single Au atom on freestanding 1T-ZrS2 monolayer with two S vacancies at nearest sites on opposite faces | RPBE on r2SCAN+rVV10 geometries (remark: not checked against measurements; the empty opening is metastable; leaving the opening costs more) | ΔE‡ for passage through the sheet, relative to the landing site 1.41 eV
amorphous HfSiO4 network, reaction Hf-O + H2O → Hf-OH + H-O of one molecule with one Hf-O bond, lowest found in a search over such bonds | r2SCAN on r2SCAN+rVV10 geometries (remark: barely checked against measurements; a learned potential made the glass; probably about 0.2 eV too low, to judge by coupled cluster on molecules; the search is unsure in glasses with a metal; the molecule may have easier ways to react; the attacked bond doesn't fully break) | E(TS) − E(free molecule) − E(empty glass) -0.57 eV
overall reaction MoF6(g) + (3/2) CH3OH(g) = Mo(s) + (3/2) CO(g) + 6 HF(g) | ωB97M(2) with measured sublimation enthalpies (remark: the same calculation in ωB97M-V missed its lab check) | ΔH(298 K) of reaction 1.25 eV
CHCHCHC* → CHCHC* + CH* on Ru(0001) precovered with 11.8 O atoms/nm², 1.02 nm² cell | rev-vdW-DF2 (remark: not checked against measurements; the layer rearranges into a higher form than its reference, and a lower one may exist) | reaction energy relative to isolated adsorbed species, without coadsorbate interactions 0.14 eV
PSG with a 1:8 P:Si atomic ratio (modeled as Si32P4O74), reaction P-O + HCl → P-Cl + H-O of one molecule with one P-O bond, mean over 3 typical bonds | r2SCAN on r2SCAN+rVV10 geometries (remark: barely checked against measurements; the glass is a bond-switching model; probably about 0.2 eV too low, to judge by coupled cluster on molecules; at some sites a higher saddle may lie on the way) | E(TS) − E(free molecule) − E(empty glass) 2.48 eV | barrier height from the molecule's lowest-energy configuration adjacent to the bond 2.67 eV
amorphous SiO2 surface with an OH density of 4.1 nm⁻², tetrakis(dimethylamido)hafnium adsorbed on a full inhibitor layer of acetic acid (bound by AcOH + OH* → C2H3O2* + H2O; 3.4 per nm²), less one molecule per cell,, 1.45 nm² cell | transition-state theory on optB88-vdW//r2SCAN+rVV10 (remark: not checked against measurements; one patch of a glass that a learned potential made; the slab has a lower form; with estimated vibrations) | decadic logarithm of the molecular desorption rate constant in s⁻¹ at 150 °C 9.6 | decadic logarithm of the molecular desorption rate constant in s⁻¹ at 250 °C 12.0
amorphous InGaZnO4 of low density (4.75 g/cm³), O atom (bonded to 2 In, 1 Ga and 1 Zn; to 1 In, 1 Ga and 1 Zn without the defect; 3.41 Å from the defect) at interstitial H (charge +1; as a hydroxyl; nearest metals Zn at 2.6 Å, In at 2.6 Å, In at 2.7 Å, Ga at 3.3 Å and Ga at 3.6 Å) | r2SCAN (remark: such values missed their lab check; a learned potential made the glass; includes a lasting rearrangement of the glass) | ¹⁷O QCC (C_Q) 3.19 MHz | quadrupolar asymmetry parameter ηQ 0.67
gas-phase dissociative electron attachment e⁻ + GeCl3(OPh) → GeCl3⁻ + OPh | ωB97M-V//ωB97X-D3(BJ) (remark: not checked against measurements) | thermochemical threshold at 0 K -1.06 eV
hydroxylated alpha-Al2O3 (0001) carrying 15.3 × 10¹⁴ bridging OH/cm², band of the antisymmetric Si-Cl stretch of Cl bonded to Si (mixed with the skeletal bend at Si bonded to three Cl and O; 2 modes per cell) at the reacting site after the step O-H* + SiCl4 → O-SiCl3* + HCl, 1.4 nm² cell | PBEsol (remark: the product may have lower forms) | avg. bond length (stretching bonds) 2.069 angstrom
gaseous TiI, name: titanium monoiodide | ωB97M-V without VV10//ωB97X-D3(BJ) | dipole moment 4.91 D
BBr3 + Al(CH3)3 → BBr2CH3 + Al(CH3)2Br (gas-phase ligand exchange) | ωB97M-V//ωB97X-D3(BJ) (remark: not checked against measurements) | activation enthalpy at 298 K relative to the separated reactants on the singlet surface 0.7 kJ mol⁻¹
gaseous SF, name: sulfur monofluoride | ωB97M-V without VV10//ωB97X-D3(BJ) | dipole moment 0.78 D
gas-phase reaction MoCl4(PMe3)2 + H2 → MoHCl3(PMe3)2 + HCl | transition-state theory on ωB97M(2)//PBE0-D3(BJ) (remark: not checked against measurements; oxidative addition wasn't searched) | lg(k′/s⁻¹) at 200 °C and 100 Pa coreactant partial pressure, pseudo-first-order -8.0 | lg(k′/s⁻¹) at 300 °C and 100 Pa coreactant partial pressure, pseudo-first-order -6.0 | lg(k′/s⁻¹) at 400 °C and 100 Pa coreactant partial pressure, pseudo-first-order -4.5
pristine W(110), reaction [CH2O]* + Mo(NtBu)2(NMe2)2 → NMe2* + [CH2O]Mo(NtBu)2(NMe2)* (Mo(NtBu)2(NMe2)2 = bis(tert-butylimido)bis(dimethylamido)molybdenum) at a full inhibitor layer of trimethoxy(propyl)silane (bound by Si(nPr)(OMe)3 → SiC5H13O2* + CH2O* + ½ H2; 2.0 per nm²), less one molecule per cell,, 1.48 nm² cell | rev-vdW-DF2//r2SCAN+rVV10 (remark: not checked against measurements; the reference layer relaxed to a lower form) | ΔE_rxn (separated reactants → adsorbed products) -1.40 eV
SiC (P6_3mc, #186), single-layer Shockley stacking fault, (3,1) in Zhdanov's notation, in the (0001) plane, 4H polytype, Zhdanov numbers counted towards the Si face, under 3% tensile strain along the plane's normal, counting the work against that constant stress, repeated every 52 Å | HSE06 on r2SCAN geometries (remark: not checked against measurements) | computed Eg without the fault 2.943 eV
free-standing 2H-MoSe2 monolayer containing W_Mo beside V_Se | r2SCAN+rVV10 with spin–orbit coupling (remark: such values missed their lab check) | (0/-1) level relative to the valence band maximum 1.25 eV | (0/-1) level's depth below the conduction band minimum 0.21 eV | charge-state transition energy E(0/-1) on the absolute vacuum scale -4.23 eV
amorphous HfO2 with 6.7 OH per nm², carrying the product of O-H* + Ru(EtCp)2 → O-Ru(EtCp)* + EtCpH, reaction Ru(EtCp)* + H2 → RuH(EtCp)* + H* (with that H on an atom that held the fragment), 1.19 nm² cell | ωB97M-V//r2SCAN+rVV10 (remark: not checked against measurements; one patch of a glass that a learned potential made; the adsorbed molecule has a nearly broken bond; the reference surface relaxed to a lower form) | surface reaction barrier starting from the adsorbed state 0.82 eV
HfO2 in the tetragonal P42/nmc structure with Pr replacing 6.25% of the cations, charge-balanced by vacancies on 1.56% of the O sites, stress-free, one quasi-random Hf30Pr2O63 cell | PBEsol (remark: the same calculation in r2SCAN+rVV10 missed its lab check; the tetragonal cell is distorted, and is tetragonal only on average; the cell is held, and may deform if free; linear only in small fields) | ⟨ε^S⟩, static relative permittivity 39.0 | smallest principal component of the clamped static dielectric tensor 21.6 | intermediate principal low-frequency dielectric constant at constant strain, ionic plus electronic 39.7 | greatest principal value of the static relative permittivity tensor at zero strain change 55.8
amorphous 3:1:1 indium-gallium-zinc oxide, In atom (bonded to 5 O; to 6 O without the defect; 2.65 Å from the defect) at an O vacancy (charge +2; the missing O was bonded to 4 In; nearest metals In at 2.4 Å, Ga at 2.4 Å, In at 2.6 Å, In at 2.7 Å and In at 2.7 Å) | LAK on r2SCAN geometries (remark: such values missed their lab check, which had only other elements; a learned potential made the glass; the structure isn't a minimum in HSE06) | quadrupole coupling constant C_Q of ¹¹⁵In 202 MHz
the gas-phase reaction GeMe3(NEt2) → GeHMe3 + EtN=CHMe | transition-state theory on ωB97M(2)//PBE0-D3(BJ) (remark: not checked against measurements) | base-10 logarithm of the high-pressure limiting rate constant (in s⁻¹) at 200 °C -22.0 | base-10 logarithm of the high-pressure limiting rate constant (in s⁻¹) at 300 °C -15.8 | base-10 logarithm of the high-pressure limiting rate constant (in s⁻¹) at 400 °C -11.4
clean copper (111) surface, ordered monolayer of the thiol C6H5F9S (R-SH → RS* + ½ H2, R = 1H,1H,2H,2H-perfluorohexyl), 2.6 molecules per nm², 1 per cell | rev-vdW-DF2 (remark: without the metal adatoms that real thiolates bind) | number of gauche defects in the tails 0 per cell | average number of bonds to the surface 3 per molecule | bond length ⟨r(S_mol–Cu_surf)⟩ 2.44 angstrom
orthorhombic NiSi (Pnma, #62) | LAK (remark: not checked against measurements) | specific Sharvin conductance, (001) plane 0.510 ×10¹⁵ S/m² | specific Sharvin conductance, (100) plane 0.631 ×10¹⁵ S/m² | specific Sharvin conductance, (010) plane 0.559 ×10¹⁵ S/m² | specific Sharvin conductance, (110) plane 0.599 ×10¹⁵ S/m² | specific Sharvin conductance, (101) plane 0.619 ×10¹⁵ S/m² | specific Sharvin conductance, (011) plane 0.559 ×10¹⁵ S/m²
bond scission in CH3NH* yielding CH3N* + H* on Si-terminated TiSi(210) (axes chosen so that b < c < a) | RPBE//rev-vdW-DF2 | transition-state energy relative to the adsorbed reactant 0.97 eV
single yttrium atom adsorbed on a suspended InSe monolayer | rev-vdW-DF2 (remark: such values missed their lab check) | (+2/+1) level relative to the valence band maximum -0.33 eV | (+2/+1) level's depth below the conduction band minimum 1.79 eV | charge-state transition energy E(+2/+1) on the absolute vacuum scale -6.49 eV
In-Ga-O in the amorphous phase (In:Ga at. ratio 1:2), O atom (bonded to 1 In and 2 Ga; 2.56 Å from the defect) at an O vacancy (charge +2; the missing O was bonded to 1 In and 2 Ga; nearest metals Ga at 1.8 Å, Ga at 2.2 Å, In at 2.7 Å, Ga at 3.5 Å and Ga at 3.5 Å) | r2SCAN (remark: not checked against measurements; a learned potential made the glass; includes a lasting rearrangement of the glass; without the cell's charged background, about 0.2 eV higher per unit of positive charge; with the core hole its sign may differ) | initial-state contribution to the O 1s binding energy shift from the average over O atoms in the defect-free film 0.15 eV | defect-induced initial-state shift in the O 1s binding energy of the same atom -0.17 eV
isolated Sc⁰–Te⁰ atom pair, lowest electronic state found, positive if the Te end is positive | scalar-relativistic r2SCAN | dipole moment function μ(R) at R = 0.6 Å -4.06 D | dipole moment function μ(R) at R = 0.7 Å -2.63 D | dipole moment function μ(R) at R = 0.8 Å -1.97 D | dipole moment function μ(R) at R = 0.9 Å -3.99 D | dipole moment function μ(R) at R = 1 Å -4.15 D | dipole moment function μ(R) at R = 1.1 Å -1.00 D
zinc-blende InP (F-43m), Nb on In's site, charge +2, no free-carrier scattering | PBEsol (partly with r2SCAN force constants) + T-matrix and Boltzmann transport (remark: the same calculation in r2SCAN missed its lab check on dopants that give free carriers; the defect's scattering is probably a little low; from a small supercell, whose images affect the defect strongly) | critical defect concentration for a 10% drop in κL at 300 K 3.4e+18 cm^-3 | critical defect concentration for a 50% drop in κL at 300 K 4.8e+19 cm^-3
amorphous TiO2 surface with an OH density of 4.1 nm⁻², tetrakis(dimethylamido)hafnium adsorbed on a full inhibitor layer of bis(dimethylamino)dimethylsilane (bound by SiMe2(NMe2)2 + H* → SiC4H12N* + C2H7N; 2.0 per nm²), less one molecule per cell,, 1.46 nm² cell, gas at 10 Pa | transition-state theory on optB88-vdW//r2SCAN+rVV10 (remark: not checked against measurements; one patch of a glass that a learned potential made; with estimated vibrations) | lg θeq for molecular adsorption at 250 °C, with no reactions considered -0.1
bare Pt(111), MoO2Cl2 adsorbed on a full inhibitor layer of 3-hexyne (bound by hexyne → C6H9* + ½ H2; 3.0 per nm²), less one molecule per cell,, 1.67 nm² cell | r2SCAN+rVV10 (remark: not checked against measurements) | adsorption energy of the intact molecule, negative when bound -1.54 eV
monoclinic Ga2O3, complex formed by a lithium atom occupying a gallium lattice site and a nitrogen atom occupying an oxygen lattice site, in its lowest form at each charge | r2SCAN (remark: the supercell may bias an open shell's anisotropy; not checked against measurements) | lowest eigenvalue of the elastic dipole tensor in charge state +2, with the Fermi level at the VBM (positive for lattice expansion) -1.8 eV | middle principal elastic dipole moment at charge +2, Fermi level at VBM (sign convention: positive expands the crystal) 1.9 eV | elastic dipole tensor, max. principal value (q = +2, EF at VBM, > 0 for expansion) 10.9 eV
the reaction CH2CHCH2* + O* → CH2CCH2* + OH* on Ir(211) | harmonic transition-state theory on optB88-vdW//rev-vdW-DF2 (remark: the same calculation in rev-vdW-DF2 missed its lab check on barriers; a much lower path may exist) | 200 °C forward rate constant per site at unit coverages, log10(k/s⁻¹) -10.4 | 300 °C forward rate constant per site at unit coverages, log10(k/s⁻¹) -6.4 | 400 °C forward rate constant per site at unit coverages, log10(k/s⁻¹) -3.7 | lg(k_rev/s⁻¹) at 300 °C, site-normalised, unit coverages -2.1
SiCl3N(CH3)2 adsorbate on Ru/Si-terminated RuSi(110) in the CsCl structure | RPBE//rev-vdW-DF2 (remark: the same calculation in rev-vdW-DF2 missed its lab check) | adsorption energy E_ads (negative = bound) 0.62 eV | formation energy against CH4(g), NH3(g), SiH4(g), HCl(g) and H2(g) 0.43 eV